First-principles data

Within MACE-MPA-0 (machine-learned potential), tetragonal Ni3Zn2Ga (P4/mmm) is found to have a bulk modulus B of 145 GPa.
CdHg2ZnS4 (Cm) was studied in DFT-PBE, where its bulk modulus B equals 55 GPa.
monoclinic In2Al2Se3S3 (C2) was studied in PET-MAD-S 1.6 (machine-learned potential), where its bulk modulus B equals 80 GPa.
orthorhombic WMoGeSi3 (Amm2) was studied in PET-MAD-S 1.6 (machine-learned potential), where its bulk modulus B equals 190 GPa.
Within PET-OMat-S (machine-learned potential), cubic ordered AlAs0.25P0.75 (P-43m) is found to have a bulk modulus B of 79 GPa.
Within DFT-PBE, Li4Zn4AsP3 (P-43m) is found to have a bulk modulus B of 61 GPa.
Within PET-OMat-S+D3(BJ) (machine-learned potential), monoclinic CsKAg4Cl4IBr (Pm) (remark: doubtful: it relaxed to a cell whose proportions differ from the given one's by over 8%) is found to have a bulk modulus B of 13 GPa.
tetragonal Ta2VC3 (I4/mmm) was studied in DFT-PBEsol, where its bulk modulus B equals 328 GPa.
Within SevenNet-l3i5 (machine-learned potential), cubic Mg4Ag3Au (Im-3m) is found to have a bulk modulus B of 66 GPa.
Within DFT-PBEsol, trigonal Ga3PAsSb (P3m1) is found to have a bulk modulus B of 65 GPa.
Cs2SnGeCl6 (P4/mmm) was studied in PET-OMat-S (machine-learned potential), where its bulk modulus B equals 24 GPa.
Within Stillinger-Weber (force field), monoclinic CdHgZnS3 (Cm) is found to have a bulk modulus B of 68 GPa.
Within MACE-MPA-0 (machine-learned potential), monoclinic ordered Sn0.125Ge0.25Si0.625 (Pm) is found to have a bulk modulus B of 75 GPa.
monoclinic HfSnS2Se2 (Pm) was studied in PET-OMAD-S+D3(BJ) (machine-learned potential), where its bulk modulus B equals 43 GPa.
Within SevenNet-l3i5 (machine-learned potential), LuSiGeNbO8 (I-4m2) is found to have a bulk modulus B of 205 GPa.
Within MACE-MPA-0 (machine-learned potential), tetragonal YSc2N3 (P4/mmm) is found to have a bulk modulus B of 188 GPa.